First-principles data

titanium aluminide (TiAl) (P4/mmm), free-standing (111) nanofilm (thickness 0.46 nm), 2-atomic-layer film, indexed in the four-atom cell setting
functional: r²SCAN
remark: a lower magnetic state may have been missed; magnetic here, unlike the bulk, perhaps spuriously
largest atomic moment, m_max: 1.19 μ_B
lowest site magnetic moment (largest moment taken as positive): -0.01 μ_B
sum of local magnetic moments per 4-atom cell: 2.36 μ_B